bare amorphous HfO2 surface, reaction Ru(tmm)(CO)3 → Ru(tmm)(CO)2* + CO (Ru(tmm)(CO)3 = tricarbonyl(trimethylenemethane)ruthenium) at a full inhibitor layer of (dimethylamino)trimethylsilane (bound by SiMe3(NMe2) → SiC3H9* + C2H6N*; 0.8 per nm²), surface cell area 1.19 nm² by ωB97M-V//r2SCAN+rVV10 (remark: not checked against measurements; one patch of a glass that a learned potential made) -> ETS − E(separated reactants) 0.54 eV, surface reaction barrier starting from the adsorbed state 1.59 eV, transition-state destabilization by the inhibitor (positive if raised), inhibited minus uninhibited surface at their respective best sites 0.40 eV, reaction energy with the products still adsorbed, referenced to the separated reactants -0.07 eV, overall energy change of reaction from isolated reactants to isolated products 0.17 eV
bare tungsten(110), reaction [C4H7O]* + Mo(cht)(CO)3 → [C4H7O]Mo(cht)(CO)2* + CO (Mo(cht)(CO)3 = tricarbonyl(cycloheptatriene)molybdenum) at a full inhibitor layer of butanal (bound by butanal → C4H7O* + ½ H2; 4.0 per nm²), less one molecule per cell,, 1.48 nm² periodic slab, gas held at 10 Pa by transition-state theory on optB88-vdW//r2SCAN+rVV10 (remark: not checked against measurements; a spectator ligand has slipped on or left its metal; an unconfirmed saddle; the separated products may be too high; with estimated vibrations) -> log10 of the net rate per site in s⁻¹ at 150 °C, ignoring competing reactions -8.8, log10 of the net rate per site in s⁻¹ at 250 °C, ignoring competing reactions -4.6, log10 of the net rate per site in s⁻¹ at 350 °C, ignoring competing reactions -1.8
O-terminated TiN(111) with 1 ML O on the sites of the next N layer and H on 1/3 of the O atoms, reaction Ru(C6H6)(chd) → Ru(C6H6)* + chd (Ru(C6H6)(chd) = (benzene)(1,3-cyclohexadiene)ruthenium), 0.93 nm² periodic slab, gas held at 10 Pa by transition-state theory on optB88-vdW//r2SCAN+rVV10 (remark: r2SCAN+rVV10 missed its lab check on sticking probabilities; a structure isn't fully relaxed; crowded by its periodic images; its electronic state is in doubt; with estimated vibrations) -> log10 of the net rate per site in s⁻¹ at 150 °C, ignoring competing reactions -19.2, log10 of the net rate per site in s⁻¹ at 250 °C, ignoring competing reactions -15.6, log10 of the net rate per site in s⁻¹ at 350 °C, ignoring competing reactions -13.1, log10 of the net rate per site in s⁻¹ at 450 °C, ignoring competing reactions -11.3
bare ruthenium(0001), reaction Ru(tmm)(CO)3 → C7H5O3Ru* + H* (by C-H scission; Ru(tmm)(CO)3 = tricarbonyl(trimethylenemethane)ruthenium) at a full inhibitor layer of 1,3-diisopropylimidazol-2-ylidene (bound by IiPr → C9H15N2* + ½ H2; 1.9 per nm²), less one molecule per cell,, surface cell area 1.57 nm² by r2SCAN+rVV10 (remark: other bonds change too) -> interatomic distance between the reacting carbon and hydrogen atoms at the transition state 1.59 Å, interatomic distance between the reacting hydrogen and ruthenium atoms at the transition state 3.34 Å, interatomic distance between the reacting carbon and ruthenium atoms at the transition state 2.31 Å
bare Cu(111), triethylaluminium adsorbed on a full inhibitor layer of aniline (bound by aniline → C6H6N* + ½ H2; 5.4 per nm²), less one molecule per cell,, 1.48 nm² cell, gas at 10 Pa by transition-state theory on optB88-vdW//r2SCAN+rVV10 (remark: not checked against measurements; with estimated vibrations) -> log10 θ_mol,eq (fractional, non-reactive) at 250 °C -5.7
amorphous SiO2 with 4.1 OH per nm², tricarbonyl(trimethylenemethane)ruthenium adsorbed on a full inhibitor layer of octylphosphonic acid (bound by OctPO3H2 + OH* → PC8H18O3* + H2O; 4.1 per nm²), 1.45 nm² cell, gas at 10 Pa by transition-state theory on optB88-vdW//r2SCAN+rVV10 (remark: not checked against measurements; one patch of a glass that a learned potential made; the slab has a lower form; with estimated vibrations) -> log10 θ_mol,eq (fractional, non-reactive) at 250 °C -7.0